Calculated properties

Within HSE06 ΔSCF on r2SCAN+rVV10 geometries, a surface Hf atom (bonded to 7 O; 1.8 Å below the adsorbate-free surface's top heavy atom) beside reacted tBuCOOH (split into C5H9O2 (on Hf) and H (on O)) on hydroxyl-covered monoclinic HfO2(-111) with OH densities of 2.3 nm⁻² (terminal) and 2.3 nm⁻² (bridging) (surface coverage 0.76 nm⁻²) (remark: its lab check passed, but had no case like this; its calibration, in a metal, may not carry over; other products may be lower; less sure for a transition metal in a compound) is found to have a core-level Hf 4f7/2 binding energy (from the vacuum level of the adsorbate-free surface, calibrated to one measured line) of 21.49 eV.

A Hf atom (in C10H12HfLaO3; bonded to 3 O, and to 2 O of the surface) of the adsorbed product of the step Hf-O-H* + LaCp3 → Hf-O-La(C5H5)2* + CpH (earlier: HfCl4 binds at O-H and loses Cl as HCl, then H2O replaces the grafted group's Cl with OH, releasing HCl (three times)) on α-cristobalite SiO2(101) surface with 4.9 single silanol groups per nm² (surface coverage 0.61 nm⁻²) was studied in r2SCAN ΔSCF on r2SCAN+rVV10 geometries (remark: its lab check passed, but had no case like this; its calibration, in a metal, may not carry over; the product may have lower forms; less sure, as electrons probably drifted into a level that the hole pulls down; less sure for a transition metal in a compound), where its core-level Hf 4f7/2 binding energy (from the vacuum level of the adsorbate-free surface, calibrated to one measured line) equals 22.48 eV.